Calculated properties

| Formula | Space group | Case | Theory | Remark | Result | measured |
|---|---|---|---|---|---|---|
| hexagonal ZnCaGe | P6$_{3}$/mmc | neutral Ca monovacancy (V$_{\mathrm{Ca}}$), supercell size: 24 atoms, reference: pure elements | SevenNet-l3i5 (machine-learned potential) | - | defect formation enthalpy ΔH$_{f}$ 2.6 eV | - |
| hexagonal Ni$_{3}$Pd$_{3}$Ge$_{2}$Si | P-62m | - | DFT-r2SCAN | - | formation energy -0.5 eV atom⁻¹ | - |
| rhombohedral Ag$_{2}$AuPt | R-3m | (11-20) face, film 8.4 angstroms in thickness | DFT-PBEsol | - | surface energy 1.5 J/m² | - |
| Ag2SnTe3 | Cmc21 | (100) surface, 13.5 Å film | HISS | doubtful: it includes the strain energy of another functional's geometry | surface energy 0.1 J/m² | - |
| orthorhombic HgCu$_{2}$SiSe$_{2}$Te$_{2}$ | Fmm2 | Ga atom occupying a Hg lattice site (Ga$_{\mathrm{Hg}}$), 1 of 4 replaced | DFT-PBEsol | - | electronic DOS in a window of about ±0.4 eV centered on the Fermi energy 0.107 states/eV per atom | - |
| monoclinic PdTa$_{2}$Se$_{6}$ | C2/m | neutral antisite Pd on the Se sublattice (Pd$_{\mathrm{Se}}$) (site 3 of 3), 27-site supercell | DFT (LDA) | - | electronic DOS in a window of about ±0.4 eV centered on the Fermi energy 0.235 states/eV per atom | - |
| monoclinic VTiO$_{4}$ | P2$_{1}$/m | Br atom occupying an O lattice site (Br$_{\mathrm{O}}$) (site 4 of 4), 1 of 16 replaced | PBEsol+DMFT | - | max. long-lived d moment (PM state) 1.909 μ_B; largest unscreened (instantaneous) d-shell local moment 2.223 μ_B | - |
| orthorhombic Sn$_{2}$Pb$_{4}$S$_{3}$Se$_{3}$ | Pmm2 | neutral Se monovacancy (V$_{\mathrm{Se}}$) (site 2 of 3), 24-site supercell | MS1 | - | calculated E$_{LUMO}$ − E$_{HOMO}$ 0.105 eV | - |
| vysotskite (PdS) | P42/m | - | DFT-HSE06 | - | calculated VBM–CBM gap 0.9 eV | band gap 1.6 eV (approximate, n-type) |
| HfNbTaTiC4 | P-1 | - | DFT-HSE06 | doubtful: it includes the strain energy of another functional's geometry | formation energy -0.9 eV atom⁻¹ | - |
| cubic CrNaK$_{2}$H$_{6}$ | Fm-3m | (110) face, film 5.7 angstroms in thickness | PBEsol+DMFT | - | calculated VBM–CBM gap 2.4 eV | - |
| beta′-NiLiPO$_{4}$ | - | - | PBEsol+DMFT | - | max. long-lived d moment (PM state) 1.887 μ_B; largest unscreened (instantaneous) d-shell local moment 1.916 μ_B | - |
| HfGeSe4 | I41/a | - | DFT-r2SCAN | - | lattice constant a 6.262 angstrom; unit cell dimension c 13.92 angstrom; ρ 6.899 g/cm3; average distance from each atom to its closest neighbor 2.480 angstrom; average distance d$_{avg}$ from Hf to the 8 nearest atoms 2.795 angstrom | - |
| hexagonal Pd$_{3}$Pt$_{3}$Ti$_{2}$ | P6$_{3}$/mmc | neutral antisite Ti on the Pd sublattice (Ti$_{\mathrm{Pd}}$), supercell size: 48 atoms, reference: pure elements | vdW-DF2 | doubtful: it includes the strain energy of another functional's geometry | defect formation enthalpy ΔH$_{f}$ 0.2 eV | - |
| Ta3NiS6 | P6322 | neutral Ni-on-S antisite, 40-atom cell, from the pure elements | DFT-HSE06 | doubtful: it includes the strain energy of another functional's geometry | defect formation enthalpy ΔH$_{f}$ 3.0 eV | - |
| Y4HfN5 | I4/m | - | PET-OMat-S (machine-learned potential) | - | formation energy -1.8 eV atom⁻¹ | - |